Calculated properties

Formula  System  Theory  Remark  Harmonic frequency [cm-1]
pristine Si(001)(2×1)  band of the symmetric stretch of H bonded to two Si (one mode per cell) at the reacting site after the step Si2H6(g) → Si2H5* + H* (at the two atoms of one dimer (bare Si and bare Si)), in-plane cell area of 2.4 nm²  rev-vdW-DF2  the product may have lower forms  945